Calculated properties

Compound  Space group  System  Functional  Remark  Ionization energy [eV]
(110) GaMoO4 surface  I41md  6.9 Å thick film  HSE03  doubtful: this k-mesh is coarse for a metal  6.04
pucherite (bismuth orthovanadate)  -  (010) surface plane, 17.8 Å thick film  LDA  -  7.75
palladium(II) hexafluoropalladate(IV) (PdF3)  P321  (10-10) surface plane, 6.3 Å thick film  r2SCAN+SOC  -  8.19
Bi4Sb2Se4Te5  Cm  two-dimensional crystal, 1-layer  HSE06+D3  doubtful  5.57
Bi3SbS6  -  (110)-cut slab, approximately 8 Å thick, indexed in the ordered unit cell, with O on the outermost S sites  PBEsol  -  4.95
(100) Bi2ZnCaBa surface  Cmc21  7.1 Å thick film  vdW-DF3-opt1  -  3.73
(010) BiAuO2 surface  P21/m  10.9 Å thick film  HSE06  -  5.67
silicon ditelluride (SiTe2)  P21/c  two-dimensional crystal, 1-layer  PBEsol  -  5.18
distrontium cerium oxide (Sr2CeO4)  Pbam  (010) surface plane, 15.4 Å thick film  r2SCAN  -  4.31
ZnSbI  Cmcm  two-dimensional crystal, 1-layer  HSE12+SOC  -  5.34
CoSb2O3Br2  P-1  two-dimensional crystal, 2 ML  r2SCAN  not the ground state  5.75
(100) InMg2NaSe4 surface  I-42m  9.4 Å thick film  r2SCAN  -  5.64
(100) GaIn4P4As surface  I-4m2  4.1 Å thick film  r2SCAN  -  5.37
Cd2HgTe3  -  (100) film, about 14 Å thick ({11-20} on the underlying hexagonal axes), with Se for the outermost Te  PBEsol+D3  -  5.48
Hf5SSe9  Cm  sheet, 2 layers  r2SCAN+D3(BJ)  -  5.95
calcium diiodide (CaI2)  R-3m  two-dimensional crystal, 4 ML  r2SCAN+rVV10  -  6.96
K2TiF5  Immm  (100) surface, 9.9 Å film  HSE06  -  3.38
MgPSe3  -  point defect S_{Se} in a sheet, 1 out of 24  HSE06  -  6.60
(001) HfLi2Na2O4 surface  C2/m  18.4 Å thick film  r2SCAN  -  4.35
Sn2SSe  Pmc21  sheet, 1 layer  LDA  -  4.79
In5GaSb6  C2  (100) surface, 13.7 Å film  r2SCAN+D4  -  4.70
MnCa2I6  P-31m  two-dimensional crystal, 1-layer  SOGGA  -  5.95
Ge3Si2  I41/amd  (001) surface, 20.9 Å film, hydrogen-capped  HSE06  -  4.84
(100) YLaO2Te surface  I4mm  4.0 Å thick film  r2SCAN+rVV10  -  3.97